According to DFT-PBEsol, In5Al3N4Sb4 (R3m) has a DOS within ~0.4 eV of EF of 0.319 states/eV per atom.
At the GAM level, W₂Fe₃As (P6₃/mmc, No. 194) (lattice fixed to that of W₂Fe₃P) shows a DOS within ~0.4 eV of EF of 0.896 states/eV per atom, a spin polarisation near the Fermi level of -23.51 % and a largest local magnetic moment (spin contribution) of 2.117 Bohr magnetons.